crystal  symmetry  case  theory  remark  result
TiNb7  I4/mmm  Zr substituting for Nb (site 1 of 3), 1 in 28  DFT (r2SCAN)  -  electronic density of states near the Fermi level (within about 0.4 eV) 1.473 states/eV per atom
C11b Cr2Al  I4/mmm  Sc substituting for Al, 1 in 9  DFT-PBEsol  -  electronic density of states near the Fermi level (within about 0.4 eV) 0.797 states/eV per atom
Fe4PdNi7  P-1  neutral Ni vacancy (site 1 of 4), 24-atom cell  r2SCAN+rVV10  -  electronic density of states near the Fermi level (within about 0.4 eV) 0.773 states/eV per atom; degree of spin polarisation around EF -62.81 %; total magnetization of the cell 33.99 μ_B; maximum atom-resolved spin moment 3.152 μ_B
W2N3  -  S substituting for N (3-fold site) in a sheet, 1 in 21  BEEF-vdW  -  electronic density of states near the Fermi level (within about 0.4 eV) 0.320 states/eV per atom
Pd14TiMg  P4/mmm, No. 123  neutral Mg antisite on the Pd site (site 2 of 5), 32-atom host supercell  DFT (r2SCAN)  doubtful: the average over energy may be far from the value at the Fermi level itself, and can even change the other way  electronic density of states near the Fermi level (within about 0.4 eV) 0.921 states/eV per atom
RhSm  Pm-3m, No. 221  -  DFT-PBEsol  -  electronic density of states near the Fermi level (within about 0.4 eV) 4.313 states/eV per atom; degree of spin polarisation around EF 87.83 %; arithmetic mean of the Voigt and Reuss shear moduli 14.26 GPa; Young's modulus (Voigt–Reuss–Hill average) 40.76 GPa; single-crystal elastic constant C11 107.3 GPa; single-crystal elastic constant C12 90.71 GPa
VTiS3  P21/m, No. 11  P replacing S (4-fold site), 1/18 substitution  HISS  doubtful: the cells may be in different spin or electronic states, so their differences needn't come from the stated change  electronic density of states near the Fermi level (within about 0.4 eV) 0.351 states/eV per atom
Nb5Pt3O  P63/mcm  neutral Pt-on-Nb antisite (8-fold site), 36-atom cell  DFT (r2SCAN)  -  electronic density of states near the Fermi level (within about 0.4 eV) 0.637 states/eV per atom